First-principles data

3C-silicon carbide [F-43m], point defect Pt_Si, 3C polytype, charge +1, spin 1/2, about C1 symmetry, nucleus: C with 4 Si at 1.88 to 1.89 Å, 4.76 Å from the atom with the most spin, mean of 2 alike / r2SCAN on HSE06 geometries / net spin on the atom (in its Voronoi cell): 0.029 electrons
diamond-cubic Ge [Fd-3m], Ga on Ge's site next to a vacancy of Ge, at the measured lattice, charge -2, spin 1/2, about Cs symmetry, nucleus: Ge with 4 Ge at 2.45 to 2.52 Å, 2.52 Å from the atom with the most spin, mean of 2 alike / HSE06 (remark: probably depends on the cell's size; sensitive to the k-mesh) / net spin on the atom (in its Voronoi cell): 0.064 electrons / net s spin on the atom (in its PAW sphere): 0.006 electrons / net p spin on the atom (in its PAW sphere): 0.031 electrons / net d spin on the atom (in its PAW sphere): 0.002 electrons
silicon, Te_Si–Ge_Si center, charge +1, spin 1/2, about C3v symmetry, nucleus: Si with 4 Si at 2.35 to 2.36 Å, 3.61 Å from the atom with the most spin, mean of 3 alike / PBEsol on HSE06 geometries (remark: probably depends on the cell's size; sensitive to the k-mesh) / net spin on the atom (in its Voronoi cell): 0.008 electrons
rutile titanium dioxide [P42/mnm], point defect Fe_Ti, charge -1, spin 5/2, about D2h symmetry, nucleus: Ti with 6 O at 1.92 to 2.00 Å, 2.96 Å from the atom with the most spin, mean of 2 alike / DD-PBE0 on HSE06 geometries / net spin on the atom (in its Voronoi cell): 0.003 electrons
HZO [Pc], Y_Hf–W_Hf center, polar orthorhombic phase, Hf and Zr in alternate (001) planes, charge 0, spin 1/2, about C1 symmetry, nucleus: W with 7 O at 1.89 to 2.25 Å, part of the defect and with the most spin / r2SCAN on HSE06 geometries / net spin on the atom (in its Voronoi cell): 0.724 electrons
rutile tin dioxide [P42/mnm], Ga_Sn–Al_Sn center, charge -1, spin 1/2, about Cs symmetry, nucleus: Sn with 6 O at 2.05 to 2.09 Å, 4.79 Å from the atom with the most spin, mean of 2 alike / HSE06 / net spin on the atom (in its Voronoi cell): 0.000 electrons
HfO2 [Pca21], Y on Hf's site next to interstitial H, charge -1, spin 1/2, about C1 symmetry, nucleus: Hf with 7 O at 2.03 to 2.26 Å, 4.35 Å from the atom with the most spin / PBEsol on HSE06 geometries (remark: this charge is never the stable one; the electron may be partly the host's own) / net spin on the atom (in its Voronoi cell): 0.007 electrons
zinc-blende SiGe, point defect Co_i, an ordered alloy, charge 0, spin 3/2, about Td symmetry, nucleus: Si with 4 Ge at 2.40 Å, 9.9 Å from the atom with the most spin, mean of 12 alike / r2SCAN on HSE06 geometries / net spin on the atom (in its Voronoi cell): 0.007 electrons
gallium nitride, Ga_i–Cd_Ga center, charge +1, spin 1/2, about Cs symmetry, nucleus: N with 4 Ga at 1.94 to 1.95 Å, 4.88 Å from the atom with the most spin / r2SCAN on HSE06 geometries (remark: this charge is never the stable one) / net spin on the atom (in its Voronoi cell): 0.008 electrons
α-alumina, point defect Na_Al, charge +1, spin 3/2, about C3 symmetry, nucleus: Al with 6 O at 1.83 to 2.00 Å, 1.86 Å from the atom with the most spin, mean of 3 alike / HSE06 (remark: the ground state is unsure) / net spin on the atom (in its Voronoi cell): -0.004 electrons / net s spin on the atom (in its PAW sphere): -0.002 electrons / net p spin on the atom (in its PAW sphere): -0.004 electrons
hafnon (hafnium silicate), N_O–N_O center, charge +1, spin 1/2, about C1 symmetry, nucleus: Hf with 6 O at 2.04 to 2.40 Å and 2 N at 2.14 to 2.25 Å, 2.14 Å from the atom with the most spin / HSE06 (remark: a lower, rearranged state exists) / net spin on the atom (in its Voronoi cell): 0.007 electrons / net d spin on the atom (in its PAW sphere): 0.005 electrons
α-quartz SiO2 [P3221], Zr on Si's site next to interstitial O, charge -1, spin 1/2, about C1 symmetry, nucleus: Si with 4 O at 1.59 to 1.63 Å, 2.92 Å from the atom with the most spin / r2SCAN on HSE06 geometries / net spin on the atom (in its Voronoi cell): 0.000 electrons